| Compound | Space group | Method | Remark | Energy of mixing from BeCu and ZnCu in the Pm-3m structure [meV/atom] |
|---|---|---|---|---|
| BeZn2Cu3 | P-3m1 | WC | doubtful: it includes the strain energy of another functional's geometry | 30.26 |